Simulation summary

| Formula | Case | Functional | Result |
|---|---|---|---|
| aqueous species Hf(C6H5O7)(OH)2(H2O)2⁻ | capped octahedral, singlet, ligand bound by 1 alcohol O and 2 carboxyl O, protonated at carboxyl O; ligand, in any protonation state: citrate | ωB97M-V/SMD//B3LYP-D4 with no outer waters | intrinsic atomic orbital (IAO) charge of the Hf atom 1.71 e; intrinsic atomic orbital charge on the citrate ligand -2.04 e; average H2O ligand charge (IAO) 0.18 e; mean IAO fragment charge per hydroxido ligand -0.51 e; most positive IAO partial charge among the hydrogen atoms 0.434 e |
| aqueous species Hf(C2H4NO2)(OH)4⁻ | distorted octahedral, singlet, ligand bound by 1 amine N and 1 carboxyl O; ligand, in any protonation state: glycinate | ωB97M-V/SMD//B3LYP-D4 with no outer waters | intrinsic atomic orbital (IAO) charge of the Hf atom 1.66 e; intrinsic atomic orbital charge on the glycinate ligand -0.54 e; mean IAO fragment charge per hydroxido ligand -0.53 e; most positive IAO partial charge among the hydrogen atoms 0.390 e |
| aqueous [Hf(C6H5O7)(OH)3]²⁻ ion | distorted octahedral, singlet, ligand bound by 1 alcohol OH and 2 carboxyl O, protonated at coordinated alcohol O; ligand, in any protonation state: citrate | ωB97M-V/SMD//B3LYP-D4 with no outer waters | intrinsic atomic orbital (IAO) charge of the Hf atom 1.69 e; intrinsic atomic orbital charge on the citrate ligand -2.21 e; mean IAO fragment charge per hydroxido ligand -0.49 e; most positive IAO partial charge among the hydrogen atoms 0.395 e |